First-principles data

crystal & symmetry & case & functional & remark & ΔE_sub [eV] \\
\hline
cubic perovskite strontium metasilicate & - & tin replacing silicon (Sn_Si), 1 in every 8 substituted & DFT-HSE06 & doubtful: it includes the strain energy of another functional's geometry & 3.26 \\
InAl5Sb6 & Pm & Sn substituting for Sb (site 6 of 6), 1 in 12 & r2SCAN+rVV10 & doubtful: it includes the strain energy of another functional's geometry & 1.27 \\
La3NbO7 & #20 & tungsten replacing niobium (W_Nb), 1 in every 4 substituted & r2SCAN+D3(BJ) & - & 2.88 \\
GeSi3C3Sn & #6 & antimony replacing tin (Sb_Sn), 1 in every 4 substituted & r2SCAN+SOC & - & 1.28 \\
Ti5Rh3 & #229 & cobalt replacing rhodium (Co_Rh), 1 in every 12 substituted & DFT-HSE06 & - & 1.99 \\
NaCl-type indium monoselenide & - & lutetium replacing indium (Lu_In), 1 in every 16 substituted & r2SCAN+SOC & doubtful: it includes the strain energy of another functional's geometry & -2.95 \\
ScCu4Ga3O8 & #10 & cadmium replacing gallium (Cd_Ga) (site 3 of 3), 1 in every 6 substituted & r2SCAN+D3(BJ)-ATM & - & 2.96 \\
RhBO3 & #167 & ruthenium replacing rhodium (Ru_Rh), 1 in every 8 substituted & PET-OMat-S (machine-learned potential) & - & 0.04 \\
Fe4CoNi3 & #139 & platinum replacing nickel (Pt_Ni) (next to 2 Co, 8 Fe and 2 Ni), 1 in every 12 substituted & MACE-MPA-0 (machine-learned potential) & - & -0.30 \\
ordered Hf0.5Ti1.5CAs & #156 & tungsten replacing titanium (W_Ti) (site 1 of 3), 1 in every 12 substituted & SOGGA11 & - & 1.16 \\
PtPd3Al3Ge & R3 & Cu substituting for Pd, 1 in 12 & DFT-PBEsol & - & 1.60 \\
ordered Hf0.25Zr0.5Ti0.25Se2 & #156 & tellurium replacing selenium (Te_Se) (site 7 of 8), 1 in every 32 substituted & rVV10 & - & 0.87 \\
ordered W1.5Mo0.5CuAl5 & #123 & lead replacing aluminum (Pb_Al) (next to 6 Al, 2 Cu, 1 Mo and 3 W), 1 in every 20 substituted & DFT-PBEsol & - & 2.48 \\
ordered InSe0.75S0.25 & - & chlorine replacing selenium (Cl_Se) (site 3 of 3) in a sheet, 1 in every 12 substituted & DFT-PBEsol & doubtful & 0.37 \\
In7GaTe8 & C2 & Cd substituting for In (site 5 of 5), 1 in 14 & DFT (LDA) & doubtful: it includes the strain energy of another functional's geometry & 0.03 \\
Lu3TlC & #221 & lanthanum replacing lutetium (La_Lu), 1 in every 24 substituted & optB88-vdW & doubtful: it includes the strain energy of another functional's geometry & 0.93 \\
Zr2Pt3Se10 & P-3m1 & Sb substituting for Se (site 4 of 5), 1 in 30 & HSE06+D3(BJ) & - & 2.28 \\
Mo5RuPtAl & Pmm2 & Pd substituting for Pt, 1 in 4 & DFT-r2SCAN & - & 0.84 \\
Ti5Se4 & #87 & platinum replacing titanium (Pt_Ti) (12-fold site), 1 in every 15 substituted & r2SCAN+rVV10 & - & 0.32 \\
KFeFCl2 & #123 & bromine replacing fluorine (Br_F), 1 in every 6 substituted & DFT-PBEsol & - & 2.79 \\
Heusler MnIr2Ga & - & copper replacing manganese (Cu_Mn), 1 in every 8 substituted & DFT-r2SCAN & - & 1.29 \\
wurtz-stannite Cu2FeSiS4 & - & indium replacing silicon (In_Si), 1 in every 4 substituted & DFT-r2SCAN & - & 0.56 \\
Ag3Cu2 & P4/mmm & Zn substituting for Ag (next to 12 Ag), 1 in 24 & MACE-MPA-0 (machine-learned potential) & - & -0.10 \\
NbO & Pm-3m & S substituting for O, 1 in 12 & DFT (LDA) & doubtful: it includes the strain energy of another functional's geometry & 4.56 \\
HfZr6C2N5 & #44 & boron replacing carbon (B_C) (next to 2 Hf and 4 Zr), 1 in every 4 substituted & r2SCAN+D3(BJ) & - & 0.87 \\
Li3ClI2 & Imm2 & Se substituting for I, 1 in 10 & DFT-r2SCAN & - & 2.11 \\
bismuth dioxide (BiO2) & #52 & tin replacing bismuth (Sn_Bi) (site 1 of 2), 1 in every 16 substituted & DFT-HSE06 & doubtful: it includes the strain energy of another functional's geometry & 0.59 \\
Cs2PbGeBr6 & I4/mmm & Cl substituting for Br, 1 in 18 & DFT-r2SCAN & - & -0.29 \\
Zn3Ga2Ge3N8 & #81 & arsenic replacing nitrogen (As_N) (next to 1 Ga, 2 Ge and 1 Zn), 1 in every 16 substituted & TM & doubtful: it includes the strain energy of another functional's geometry & 2.71 \\
MgZr2 & #12 & sodium replacing zirconium (Na_Zr), 1 in every 24 substituted & DFT-HSE06 & - & 1.67 \\
plattnerite (lead dioxide) & - & hydrogen replacing oxygen (H_O), 1 in every 16 substituted & DFT-PBEsol & - & 1.96 \\
Sr3MgAl8 & #160 & thallium replacing aluminum (Tl_Al) (site 2 of 4), 1 in every 32 substituted & SevenNet-0 (machine-learned potential) & - & 0.05 \\